DFT results

Q: What does r²SCAN give for Ag3In (Fmmm)?
A: The lattice constant a is 5.949 Å, the lattice constant b is 5.951 Å, the lattice constant c is 16.59 Å, the density is 9.914 g/cm³, the mean distance to the nearest neighbour is 2.935 Å and the mean distance from Ag to its 12 nearest neighbours is 2.961 Å.

Task: estimate the r2SCANh result for monoclinic CaO2 (calcium peroxide) (#15).
Answer: calculated widest gap near the Fermi level 4.803 eV and calculated gap between filled and empty levels 4.803 eV